DFT results

Crystal	Space group	Case	Functional	Remark	Result
PdSeI2	P-1	(100) facet, 12.3 Å film	DFT (r2SCAN)	doubtful: it includes the strain energy of another functional's geometry	γ_surf 0.34 J m⁻²
Y3MoC3	Cmcm	-	DFT (LDA)	-	D(E) averaged from about 0.4 eV below to about 0.4 eV above EF 0.418 states/eV per atom
ThCr2Si2-type BaRh2As2	I4/mmm	(101) surface, 3.8 Å film	DFT (r2SCAN)	-	average nearest-neighbor distance 2.552 angstrom; extent of the slab's atomic coordinates along the surface normal 2.575 angstrom; minimum atomic pair distance r_min 2.354 angstrom
V3RuNi3Si5	R3m	chromium dopant on a vanadium site (Cr_V) (site 2 of 3), 1 in 9	DFT-PBEsol	-	D(E) averaged from about 0.4 eV below to about 0.4 eV above EF 0.654 states/eV per atom; DOS spin polarization near EF 2.81 %; net spin magnetisation per cell 2.495 μB; largest on-site spin moment 2.126 μB
ScNi2Cu4	I4/mmm	(101) facet, 11.2 Å film	DFT (r2SCAN)	-	D(E) averaged from about 0.2 eV below to about 0.2 eV above EF 0.602 states/eV per atom
Ga3BNAs3	P1	-	DFT-PBEsol	-	D(E) averaged from about 0.4 eV below to about 0.4 eV above EF 0.125 states/eV per atom
CoPt2Ni2	I4mm	lead dopant on a platinum site (Pb_Pt) (next to 4 Co, 4 Ni and 4 Pt), 1 in 10	DFT-PBEsol	-	D(E) averaged from about 0.4 eV below to about 0.4 eV above EF 1.325 states/eV per atom; DOS spin polarization near EF -44.39 %; net spin magnetisation per cell 16.8 μB; largest on-site spin moment 1.843 μB
SnGeSeTe	R3m	(11-20) facet, 4.2 Å film	WC	-	ionization potential (IP) 4.77 eV
Ti3CoS6	R-3	neutral cobalt-on-sulfur antisite defect (Co_S), 30-atom cell	DFT (r2SCAN)	doubtful: the cells may be in different spin or electronic states, so their differences needn't come from the stated change	D(E) averaged from about 0.4 eV below to about 0.4 eV above EF 0.440 states/eV per atom
HfTi2Ga2	P4/mbm	(100) facet, 3.6 Å film	WC	-	electron work function 4.11 eV
BeZnCd2SeTe3	Cm	-	PET-OMAD-S (machine-learned potential)	-	mean atomic volume 27.9 A^3/atom
NaCu4Se2S2	P3m1	-	PET-OMat-S (machine-learned potential)	doubtful: the cell and its end members may not have kept one structure	energy relative to the composition-weighted average of NaCu4S4 and NaCu4Se4 in their P-3m1 forms 13.03 meV atom⁻¹